| formula | space group | case | method | remark | surface energy γ [J m-2] |
|---|---|---|---|---|---|
| Fe2NiNO | I4mm | (110) facet, 5.9 Å film | PET-OMat-S (machine-learned potential) | - | 0.7 |
| ordered Sc0.5In0.5N | R-3m | (10-10) facet, 3.8 Å film | PBEsol | - | 1.8 |
| hexagonal La2O3 | P-3m1 | (0001) surface, 18.5 Å film | MACE-MPA-0 (machine-learned potential) | - | 0.7 |
| In2BPSb2 | P3m1 | (11-20) facet, 8.4 Å film | PBE | - | 0.3 |
| Si2N2O | Cmc21 | (010) facet, 5.5 Å film | PBE | - | 2.0 |
| CaF2-type NiSi2 | - | (111) facet, 15.6 Å film | PBEsol | - | 1.2 |
| ordered W0.5Mo0.5GeSi | C2/m | (100) facet, 16.2 Å film | BLYP | doubtful: it includes the strain energy of another functional's geometry | 1.1 |
| intermetallic Ni3Cd2Sn2 | C2/m | (110) facet, 3.9 Å film | PBE | - | 1.0 |
| intermetallic NbW | Cmmm | (100) facet, 6.4 Å film | SevenNet-0 (machine-learned potential) | - | 3.4 |
| chalcopyrite MgSiN2 | I-42d | (110) facet, 8.1 Å film | MACE-MPA-0+D3(BJ) (machine-learned potential) | - | 2.7 |
| scandium niobium cobalt antimonide ScNbCo2Sb2 | R3m | (11-20) facet, 6.3 Å film | LDA | - | 2.1 |
| L10 NiFe | P4/mmm | (101) surface, 6.2 Å film | PBE | - | 2.1 |
| Pt2Mo-type VNi2 | Immm | (010) facet, 8.9 Å film | r2SCAN | doubtful: it includes the strain energy of another functional's geometry | 3.2 |
| beta-brass (CuZn) | Pm-3m | (110) surface, 10.5 Å film | r²SCAN+D3(BJ) | doubtful: it includes the strain energy of another functional's geometry | 1.7 |
| intermetallic Ni5CuAl6 | Cmmm | (010) facet, 18.3 Å film | SevenNet-l3i5 (machine-learned potential) | - | 1.5 |
| CaSrO4 | I422 | (100) surface, 9.7 Å film | PBEsol | - | 1.0 |